DFT results

At the revTPSS level, In4AsP3 (P-43m) (remark: doubtful: it includes the strain energy of another functional's geometry) shows a formation energy of -0.15 eV per atom.